DFT results

Q: What does r²SCAN give for an O atom (bonded to 2 In and 1 Ga; 2.40 Å from the defect) at interstitial H (charge +1; as a hydroxyl; nearest metals In at 2.5 Å, In at 2.6 Å, Ga at 2.9 Å, In at 3.2 Å and In at 3.5 Å) in low-density non-crystalline InGaZnO4 (mass density 5.53 g/cm³) (remark: not checked against measurements; a learned potential made the glass; without the cell's charged background, about 0.2 eV higher per unit of positive charge; with the core hole its sign may differ)?
A: The initial-state contribution to the O 1s binding energy shift from the average over O atoms in the defect-free film is -0.26 eV and the O 1s binding energy shift without final-state effects, relative to the same atom in the absence of the defect is 0.07 eV.

Q: What does r²SCAN give for an O atom (neighbours Ga at 1.82 Å (which has 4 O), Ga at 1.92 Å (5 O), Ga at 2.02 Å (5 O)) in indium gallium oxide (amorphous, 1 In per 5 Ga) (defect-free, quenched sample 8) (remark: not checked against measurements; a learned potential made the glass)?
A: The initial-state contribution to the O 1s binding energy shift from the average over O atoms in the defect-free film is -0.40 eV.

Task: estimate the r²SCAN result for an O atom (bonded to 3 In and 1 Ga; 2.87 Å from the defect) at two interstitial H from a split H2 (charge 0; as one H on metal and a hydroxyl; the metals nearest to either H are In at 1.7 Å, Ga at 2.5 Å, In at 2.7 Å, In at 2.8 Å and In at 3.0 Å) in indium gallium oxide (amorphous, 2 In per 1 Ga) (remark: not checked against measurements; a learned potential made the glass; with the core hole its sign may differ).
Answer: initial-state contribution to the O 1s binding energy shift from the average over O atoms in the defect-free film 0.30 eV and O 1s binding energy shift without final-state effects, relative to the same atom in the absence of the defect -0.02 eV